According to r2SCAN+rVV10, SnNTe [P21/c] has a CBM effective mass of 0.17 m_e.